Formula	Space group	System	Method	Remark	Result
Ag5 Y1	C2/m	at the lattice parameters of ScAg5	r2SCAN+SOC	-	D(E) averaged from about 0.2 eV below to about 0.2 eV above EF 0.419 states/eV per atom
Cd1 Co2 Mg1 O4	Cmmm	-	DFT (LDA)	-	D(E) averaged from about 0.2 eV below to about 0.2 eV above EF 1.232 states/eV per atom; DOS spin polarization near EF -73.96 %; largest atomic spin magnetic moment 2.381 Bohr magnetons
Au1 In2 Ni2 Pd1	Cmmm	-	DFT-PBEsol	-	D(E) averaged from about 0.2 eV below to about 0.2 eV above EF 0.637 states/eV per atom
B1 C1 U1	Cmcm	-	TM	-	D(E) averaged from about 0.2 eV below to about 0.2 eV above EF 1.075 states/eV per atom
Ag4 Mg1 Ti1	Cmmm	ε_[100] = +0.75%, uniaxial	vdW-DF-cx	-	D(E) averaged from about 0.2 eV below to about 0.2 eV above EF 0.496 states/eV per atom
Al1 Hf1 Ti6	P-6m2	-	SCAN	-	D(E) averaged from about 0.2 eV below to about 0.2 eV above EF 0.838 states/eV per atom
Ba2PtCu	R3m	-	MS1	-	D(E) averaged from about 0.2 eV below to about 0.2 eV above EF 0.842 states/eV per atom; mean magnitude of the group velocity on the Fermi surface 3.338 10⁵ m/s
Hf1 Sn1 Ta1 Te6	P3m1	ε_[11-20] = +2%, uniaxial	rev-vdW-DF2	-	D(E) averaged from about 0.2 eV below to about 0.2 eV above EF 0.588 states/eV per atom; E_strained − E_unstrained 2.086 meV/atom; uniaxial tensile stress (negative in compression) 1.124 GPa
Hf1 N5 Zr4	I4/mmm	under biaxial strain of +2.25% in the (110) plane, other dimensions fixed	DFT-PBEsol	-	D(E) averaged from about 0.2 eV below to about 0.2 eV above EF 0.336 states/eV per atom; E_strained − E_unstrained 23.51 meV/atom; average in-plane stress (tensile positive) 13.74 GPa
S3 Se1 Zr2	Fmm2	-	vdW-DF-cx	-	D(E) averaged from about 0.2 eV below to about 0.2 eV above EF 0.452 states/eV per atom
Rh1 Ru4	I4/m	-	optPBE-vdW	-	D(E) averaged from about 0.2 eV below to about 0.2 eV above EF 1.056 states/eV per atom
Cu4 Ni3 Ru1	P-4m2	-	DFT-HSE06	-	D(E) averaged from about 0.2 eV below to about 0.2 eV above EF 0.246 states/eV per atom; DOS spin polarization near EF 7.19 %; largest atomic spin magnetic moment 1.718 Bohr magnetons
Ge1 Ir1 Pt1 Si1	Pm	biaxial ε∥ = +1.5%, (010) plane	DFT-PBEsol	-	D(E) averaged from about 0.2 eV below to about 0.2 eV above EF 0.191 states/eV per atom; E_strained − E_unstrained 6.177 meV/atom; average in-plane stress (tensile positive) 4.269 GPa
P1 Pb1 Pt5	P4/mmm	-	HSEsol+SOC	-	D(E) averaged from about 0.2 eV below to about 0.2 eV above EF 0.292 states/eV per atom
Ag1 Al5 Cu1 Ni1	P3m1	-	DFT-r2SCAN	-	D(E) averaged from about 0.2 eV below to about 0.2 eV above EF 0.237 states/eV per atom
LaPdCuLi	R3m	-	DFT-r2SCAN	-	D(E) averaged from about 0.2 eV below to about 0.2 eV above EF 0.455 states/eV per atom; mean magnitude of the group velocity on the Fermi surface 4.640 10⁵ m/s
In2 Ni6 Sb1 Sn1	P-6m2	-	r2SCAN-L	-	D(E) averaged from about 0.2 eV below to about 0.2 eV above EF 0.592 states/eV per atom
Mn4Fe2PbSn	P-4m2	-	DFT-r2SCAN	not the ground state	D(E) averaged from about 0.2 eV below to about 0.2 eV above EF 0.633 states/eV per atom; DOS spin polarization near EF -33.56 %; largest atomic spin magnetic moment 3.454 Bohr magnetons
Pd1 Pt2 Ta1	Pmmn	-	DFT (LDA)	-	D(E) averaged from about 0.2 eV below to about 0.2 eV above EF 0.442 states/eV per atom
VWTa2C4	R-3m	-	LDA (VWN)	-	D(E) averaged from about 0.2 eV below to about 0.2 eV above EF 0.370 states/eV per atom
Mg2 Mn1 Zr2	I4/mmm	-	DFT-r2SCAN	-	D(E) averaged from about 0.2 eV below to about 0.2 eV above EF 0.667 states/eV per atom
CsCl-type PdIn	-	biaxial ε∥ = +1.2%, (110) plane	DFT-r2SCAN	-	D(E) averaged from about 0.2 eV below to about 0.2 eV above EF 0.320 states/eV per atom; mean magnitude of the group velocity on the Fermi surface 10.91 10⁵ m/s; E_strained − E_unstrained 2.117 meV/atom; average in-plane stress (tensile positive) 1.986 GPa
Ba1 Nb1 O6 Sr2	C2/m	-	DFT-PBEsol	-	D(E) averaged from about 0.2 eV below to about 0.2 eV above EF 0.966 states/eV per atom
Cu2 Ge1	Fm-3m	-	r2SCAN+rVV10	-	D(E) averaged from about 0.2 eV below to about 0.2 eV above EF 0.368 states/eV per atom; mean magnitude of the group velocity on the Fermi surface 10.78 10⁵ m/s